amorphous In-Ga-Zn oxide (In:Ga:Zn = 2:3:1), O atom (bonded to 2 In, 1 Ga and 1 Zn; to 1 In, 1 Ga and 1 Zn without the defect; 3.53 Å from the defect) at interstitial H (charge -1; as a hydroxyl; nearest metals Zn at 2.4 Å, Ga at 2.6 Å, In at 2.7 Å, In at 2.8 Å and Ga at 3.0 Å) by r²SCAN (remark: such values missed their lab check; a learned potential made the glass; it may ionize in a larger cell; metals trap two of the electrons, and in HSE06 such forms are almost never as stable as charge +1; the sign means little, as η is near 1) -> quadrupole coupling C_Q of ¹⁷O 1.92 MHz, field-gradient asymmetry η 0.97
amorphous indium-zinc oxide (1:1 In:Zn), O atom (bonded to 3 In and 1 Zn; 2.98 Å from the defect) at an O vacancy holding two H (charge 0; as two H on metals; the missing O was bonded to 3 In; nearest metals In at 1.9 Å, In at 2.3 Å, In at 2.4 Å, Zn at 3.2 Å and Zn at 3.3 Å) by HSE06 on r2SCAN geometries (remark: such values missed their lab check; a learned potential made the glass; includes a lasting rearrangement of the glass) -> quadrupole coupling C_Q of ¹⁷O -2.60 MHz
amorphous indium-gallium oxide (1:1 In:Ga), O atom (bonded to 3 In and 1 Ga; to 2 In and 1 Ga without the defect; 3.78 Å from the defect) at interstitial H (charge -1; as a hydroxyl; nearest metals Ga at 2.4 Å, In at 2.5 Å, In at 2.6 Å, Ga at 2.6 Å and Ga at 2.8 Å) by HSE06 on r2SCAN geometries (remark: such values missed their lab check; a learned potential made the glass; it may ionize in a larger cell; metals trap two of the electrons, and in HSE06 such forms are almost never as stable as charge +1; includes a lasting rearrangement of the glass) -> quadrupole coupling C_Q of ¹⁷O -3.50 MHz
glassy InGaZnO4, O atom (bonded to 1 In, 1 Ga and 1 Zn; 3.98 Å from the defect) at an O vacancy with one H 4.0 Å away (charge -1; as H on metal; the missing O was bonded to 1 In, 1 Ga and 1 Zn; the metals nearest to the vacant site are Ga at 1.4 Å, In at 1.7 Å, Zn at 2.2 Å, Zn at 3.3 Å and In at 3.5 Å) by r²SCAN (remark: such values missed their lab check; a learned potential made the glass; metals trap two of the electrons, and in HSE06 such forms are almost never as stable as charge +1) -> quadrupole coupling C_Q of ¹⁷O 5.76 MHz, field-gradient asymmetry η 0.41
amorphous indium-gallium oxide (1:2 In:Ga), O atom (bonded to 1 In and 2 Ga; 3.47 Å from the defect) at interstitial H (charge -1; as H on metal; nearest metals Ga at 1.7 Å, In at 1.9 Å, Ga at 3.1 Å, Ga at 3.2 Å and In at 3.2 Å) by LAK on r2SCAN geometries (remark: such values missed their lab check; a learned potential made the glass; usually not the lowest form at this charge; includes a lasting rearrangement of the glass) -> quadrupole coupling C_Q of ¹⁷O 3.38 MHz
amorphous InGaZnO_x (In/Ga/Zn molar ratio 1/3/2), O atom (bonded to 2 Ga and 1 Zn; 2.90 Å from the defect) at an O vacancy (charge 0; the missing O was bonded to 2 Ga and 1 Zn; nearest metals Ga at 1.5 Å, Ga at 1.5 Å, Zn at 2.0 Å, Ga at 2.9 Å and Zn at 3.5 Å) by LAK on r2SCAN geometries (remark: such values missed their lab check; a learned potential made the glass) -> quadrupole coupling C_Q of ¹⁷O 5.25 MHz
amorphous gallium-zinc oxide (1:2 Ga:Zn), O atom (bonded to 4 Zn; 2.68 Å from the defect) at an O vacancy holding two H (charge 0; as two H on metals; the missing O was bonded to 1 Ga and 3 Zn; nearest metals Ga at 1.7 Å, Zn at 2.2 Å, Zn at 2.4 Å, Zn at 2.5 Å and Zn at 3.3 Å) by HSE06 on r2SCAN geometries (remark: such values missed their lab check; a learned potential made the glass; includes a lasting rearrangement of the glass) -> quadrupole coupling C_Q of ¹⁷O 3.17 MHz
amorphous indium-gallium oxide (1:5 In:Ga), O atom (bonded to 1 In and 2 Ga; 2.33 Å from the defect) at an O vacancy (charge +2; the missing O was bonded to 2 In and 2 Ga; nearest metals Ga at 1.7 Å, Ga at 2.2 Å, In at 2.5 Å, In at 2.9 Å and Ga at 3.1 Å) by LAK on r2SCAN geometries (remark: such values missed their lab check; a learned potential made the glass; includes a lasting rearrangement of the glass) -> quadrupole coupling C_Q of ¹⁷O 5.26 MHz